| Formula | Space group | Theory | Computed absolute offset from 1.7 eV of the G₀W₀ energy gap Eg including spin-orbit interaction [eV] |
|---|---|---|---|
| BaHgOTe | Cmc2₁ | derived from G0W0@r2SCAN (with r2SCAN's spin-orbit coupling added) | 0.08 |
| KGeSiH | P-3m1 | derived from G0W0@r2SCAN (with r2SCAN's spin-orbit coupling added) | 0.72 |